HSE06 predicts that Feᵢ in 4H-SiC (ground-state structure at each charge state q) (remark: not checked against measurements) has a relaxation volume (charge +2, Fermi level at the valence band top) of 4.9 Å³, a relaxation volume (charge +2, Fermi level at the conduction band bottom) of 5.7 Å³, a slope of the formation energy with tensile biaxial strain in the (001) plane (charge +2, Fermi level at the valence band top) of -239 meV/% and a slope of the formation energy with tensile strain under uniaxial stress along [100] (charge +2, Fermi level at the valence band top) of -95 meV/%. HSE06 predicts that the (V_{O}–V_{O}) defect complex in monoclinic ordered Hf₀.₅Zr₀.₅O₂ (space group Pc) (chemically ordered alloy, most stable configuration at every charge state) (remark: not checked against measurements) has a relaxation volume (charge 0) of -3.9 Å³, a slope of the formation energy with tensile biaxial strain in the (001) plane (charge 0) of 19 meV/% and a slope of the formation energy with tensile strain under uniaxial stress along [100] (charge 0) of 14 meV/%. r2SCAN gives the (F_{O}–F_{O}) defect complex in o-HfO₂ (space group Pca2₁) (ground-state structure at each charge state q) (remark: not checked against measurements) a relaxation volume (charge 0) of 2.1 Å³, a slope of the formation energy with tensile biaxial strain in the (001) plane (charge 0) of 14 meV/% and a slope of the formation energy with tensile strain under uniaxial stress along [100] (charge 0) of 3 meV/%. r2SCAN gives the (Ge_{Ga}–Oᵢ) defect complex in beta-Ga₂O₃ (ground-state structure at each charge state q) (remark: not checked against measurements) a relaxation volume (charge +1, Fermi level at the valence band top) of 7.2 Å³, a relaxation volume (charge +1, Fermi level at the conduction band bottom) of 14.4 Å³, a slope of the formation energy with tensile biaxial strain in the (001) plane (charge +1, Fermi level at the valence band top) of -119 meV/% and a slope of the formation energy with tensile strain under uniaxial stress along [100] (charge +1, Fermi level at the valence band top) of 22 meV/%. HSE06 predicts that Nb_{Zr} in m-ZrO₂ (ground-state structure at each charge state q) (remark: not checked against measurements) has a relaxation volume (charge -1, Fermi level at the valence band top) of 0.8 Å³ and a relaxation volume (charge -1, Fermi level at the conduction band bottom) of 1.4 Å³. r2SCAN predicts that Mg_{Au} in face-centered cubic Au (remark: the same calculation in PBEsol missed its lab check) has a relaxation volume of -0.9 Å³, a slope of the formation energy with tensile biaxial strain in the (111) plane of 5 meV/% and a slope of the formation energy with tensile strain under uniaxial stress along [100] of 1 meV/%. r2SCAN gives the (N_{O}–Cuᵢ) defect complex in α-quartz SiO₂ (space group P3₂21) (ground-state structure at each charge state q) (remark: not checked against measurements) a relaxation volume (charge +2, Fermi level at the valence band top) of 5.5 Å³ and a relaxation volume (charge +2, Fermi level at the conduction band bottom) of 35.3 Å³. HSE06 predicts that C_{Al} in corundum (Al₂O₃) (ground-state structure at each charge state q) (remark: not checked against measurements) has a relaxation volume (charge 0) of -0.1 Å³. HSE06 predicts that the (B_{Si}–Hᵢ) defect complex in Si-I (ground-state structure at each charge state q) has a relaxation volume (charge 0) of -7.0 Å³, a slope of the formation energy with tensile biaxial strain in the (001) plane (charge 0) of 54 meV/%, a slope of the formation energy with tensile strain under uniaxial stress along [110] (charge 0, minimum over orientations) of 4 meV/% and a slope of the formation energy with tensile strain under uniaxial stress along [110] (charge 0, maximum over orientations) of 46 meV/%. DD-r2SCAN gives O_{C} in cubic diamond (C) (ground-state structure at each charge state q) a relaxation volume (charge -1, Fermi level at the valence band top) of 4.8 Å³, a relaxation volume (charge -1, Fermi level at the conduction band bottom) of 3.9 Å³, a slope of the formation energy with tensile biaxial strain in the (001) plane (charge -1, Fermi level at the valence band top, minimum over orientations) of -330 meV/%, a slope of the formation energy with tensile biaxial strain in the (001) plane (charge -1, Fermi level at the valence band top, maximum over orientations) of -91 meV/%, a slope of the formation energy with tensile strain under uniaxial stress along [110] (charge -1, Fermi level at the valence band top, minimum over orientations) of -193 meV/% and a slope of the formation energy with tensile strain under uniaxial stress along [110] (charge -1, Fermi level at the valence band top, maximum over orientations) of 71 meV/%. RPBE predicts that Ti_{Co} in hcp Co (space group P6₃/mmc) (remark: this method missed its lab check) has a relaxation volume of 3.7 Å³, a slope of the formation energy with tensile biaxial strain in the (001) plane of -56 meV/% and a slope of the formation energy with tensile strain under uniaxial stress along [100] of -16 meV/%. DD-r2SCAN gives C_{N} in w-AlN (ground-state structure at each charge state q) (remark: not checked against measurements) a relaxation volume (charge 0) of 3.9 Å³, a slope of the formation energy with tensile biaxial strain in the (001) plane (charge 0) of -137 meV/%, a slope of the formation energy with tensile strain under uniaxial stress along [100] (charge 0, minimum over orientations) of -54 meV/% and a slope of the formation energy with tensile strain under uniaxial stress along [100] (charge 0, maximum over orientations) of -46 meV/%. DD-r2SCAN predicts that Mg_{Cu} in cubic Cu₂O (space group Pn-3m) (ground-state structure at each charge state q) (remark: not checked against measurements) has a relaxation volume (charge +1, Fermi level at the valence band top) of -11.4 Å³, a relaxation volume (charge +1, Fermi level at the conduction band bottom) of -8.1 Å³, a slope of the formation energy with tensile biaxial strain in the (001) plane (charge +1, Fermi level at the valence band top, minimum over orientations) of 4 meV/%, a slope of the formation energy with tensile biaxial strain in the (001) plane (charge +1, Fermi level at the valence band top, maximum over orientations) of 59 meV/%, a slope of the formation energy with tensile strain under uniaxial stress along [110] (charge +1, Fermi level at the valence band top, minimum over orientations) of -2 meV/% and a slope of the formation energy with tensile strain under uniaxial stress along [110] (charge +1, Fermi level at the valence band top, maximum over orientations) of 27 meV/%. r2SCAN predicts that Ti_{Al} in cubic Al (space group Fm-3m) has a relaxation volume (216-site supercell) of 1.2 Å³ and a distance from the defect atom to the nearest Al atom of 2.81 Å. HSE06 gives the (Li_{Zn}–Sn_{Ga}) defect complex in monoclinic InGaZnO₄ (space group P2/m) (cation-ordered structure, lowest-energy configuration for each charge state) (remark: not checked against measurements) a relaxation volume (charge +1, Fermi level at the valence band top) of 8.6 Å³ and a relaxation volume (charge +1, Fermi level at the conduction band bottom) of 12.3 Å³. DD-r2SCAN gives Gaᵢ in hexagonal GaN (ground-state structure at each charge state q) (remark: not checked against measurements) a relaxation volume (charge +1, Fermi level at the valence band top) of 19.1 Å³, a relaxation volume (charge +1, Fermi level at the conduction band bottom) of 25.1 Å³, a slope of the formation energy with tensile biaxial strain in the (001) plane (charge +1, Fermi level at the valence band top) of -179 meV/%, a slope of the formation energy with tensile strain under uniaxial stress along [100] (charge +1, Fermi level at the valence band top, minimum over orientations) of -111 meV/% and a slope of the formation energy with tensile strain under uniaxial stress along [100] (charge +1, Fermi level at the valence band top, maximum over orientations) of -35 meV/%. DD-r2SCAN gives the (Cu_{Zn}–Hᵢ) defect complex in B4 ZnO (ground-state structure at each charge state q) (remark: not checked against measurements) a relaxation volume (charge 0) of 6.2 Å³, a slope of the formation energy with tensile biaxial strain in the (001) plane (charge 0) of -108 meV/%, a slope of the formation energy with tensile strain under uniaxial stress along [100] (charge 0, minimum over orientations) of -33 meV/% and a slope of the formation energy with tensile strain under uniaxial stress along [100] (charge 0, maximum over orientations) of -23 meV/%. r2SCAN predicts that Clᵢ in cubic PtAl (space group P2₁3) (remark: a host atom left its site as it relaxed) has a relaxation volume (216-site supercell) of 28.9 Å³, a distance from the defect atom to the nearest Al atom of 2.18 Å and a Bader charge of the Cl defect atom of -0.89 e. RPBE gives Mg_{Ni} in MnP-type NiSi (space group Pnma) (remark: not checked against measurements) a relaxation volume of 10.7 Å³, a slope of the formation energy with tensile biaxial strain in the (001) plane of -123 meV/% and a slope of the formation energy with tensile strain under uniaxial stress along [100] of -28 meV/%. r2SCAN gives Laᵢ in β-Si₃N₄ (space group P6₃/m) (at the lowest point of the migration energy curve) (remark: not checked against measurements) a relaxation volume (charge +3, Fermi level at the valence band top) of 9.5 Å³ and a relaxation volume (charge +3, Fermi level at the conduction band bottom) of 16.4 Å³. r2SCAN gives P on Si's site next to a vacancy of O in HfSiO4 (space group I41/amd) (in its lowest form at each charge) (remark: not checked against measurements) a relaxation volume (charge -3, Fermi level at the valence band top) of 9.0 Å³, a relaxation volume (charge -3, Fermi level at the conduction band bottom) of -3.0 Å³, a slope of the formation energy with tensile biaxial strain in the (001) plane (charge -3, Fermi level at the valence band top) of -198 meV/%, a slope of the formation energy with tensile strain under uniaxial stress along [100] (charge -3, Fermi level at the valence band top, minimum over orientations) of -123 meV/% and a slope of the formation energy with tensile strain under uniaxial stress along [100] (charge -3, Fermi level at the valence band top, maximum over orientations) of -65 meV/%. PBEsol predicts that Si on Pt's site in Pt (space group Fm-3m) (remark: this method missed its lab check) has a relaxation volume of -2.5 Å³, a slope of the formation energy with tensile biaxial strain in the (111) plane of 35 meV/% and a slope of the formation energy with tensile strain under uniaxial stress along [100] of 8 meV/%. r2SCAN gives the (F_{O}–V_{Mg}) defect complex in periclase (MgO) (ground-state structure at each charge state q) (remark: not checked against measurements) a relaxation volume (charge -1, Fermi level at the valence band top) of 2.2 Å³, a relaxation volume (charge -1, Fermi level at the conduction band bottom) of -7.6 Å³, a slope of the formation energy with tensile biaxial strain in the (001) plane (charge -1, Fermi level at the valence band top, minimum over orientations) of -56 meV/%, a slope of the formation energy with tensile biaxial strain in the (001) plane (charge -1, Fermi level at the valence band top, maximum over orientations) of -21 meV/%, a slope of the formation energy with tensile strain under uniaxial stress along [110] (charge -1, Fermi level at the valence band top, minimum over orientations) of -26 meV/% and a slope of the formation energy with tensile strain under uniaxial stress along [110] (charge -1, Fermi level at the valence band top, maximum over orientations) of -10 meV/%. DD-r2SCAN predicts that Cu_{In} in bixbyite In₂O₃ (ground-state structure at each charge state q) (remark: not checked against measurements) has a relaxation volume (charge -1, Fermi level at the valence band top) of -3.0 Å³ and a relaxation volume (charge -1, Fermi level at the conduction band bottom) of -8.7 Å³. HSE06 gives Hᵢ in bromellite (BeO) (ground-state structure at each charge state q) (remark: not checked against measurements) a relaxation volume (charge -1, Fermi level at the valence band top) of 6.7 Å³, a relaxation volume (charge -1, Fermi level at the conduction band bottom) of -1.3 Å³, a slope of the formation energy with tensile biaxial strain in the (001) plane (charge -1, Fermi level at the valence band top) of -170 meV/% and a slope of the formation energy with tensile strain under uniaxial stress along [100] (charge -1, Fermi level at the valence band top) of -64 meV/%. r2SCAN predicts that interstitial Cl (Clᵢ) diffusion in cubic Al₃Sc (space group Pm-3m) (highest saddle point for 3D diffusion, Cl coordinated by 3 Al and 2 Sc, host Al displaced from lattice sites) (remark: rough, from a coarse k-mesh) has a relaxation volume of 32.3 Å³. r2SCAN gives the (F_{O}–V_{Ge}) defect complex in quartz-type GeO₂ (ground-state structure at each charge state q) (remark: not checked against measurements) a relaxation volume (charge -1, Fermi level at the valence band top) of -15.5 Å³, a relaxation volume (charge -1, Fermi level at the conduction band bottom) of -22.1 Å³, a slope of the formation energy with tensile biaxial strain in the (001) plane (charge -1, Fermi level at the valence band top) of 97 meV/%, a slope of the formation energy with tensile strain under uniaxial stress along [100] (charge -1, Fermi level at the valence band top, minimum over orientations) of -21 meV/% and a slope of the formation energy with tensile strain under uniaxial stress along [100] (charge -1, Fermi level at the valence band top, maximum over orientations) of 102 meV/%.